Calculated properties

Compound	Case	Functional	Remark	Mean bond length of O bound to 3 cations (at the polarization's negative face) [Å]	Mean Bader charge of O bound to 3 cations (at the polarization's negative face) [e]
freestanding (001)-oriented Hf0.5Zr0.5O2 thin film 8 cation layers thick, cut from the ferroelectric orthorhombic Pca2_1 phase	clean slab, polar axis along c, alternating Hf/Zr layers, in-plane lattice constants optimized, areas and face polarity labels taken from the as-cut slab	r2SCAN+rVV10	not checked against measurements; the film left that phase as it relaxed, and what it became depends on the search	2.07	-1.30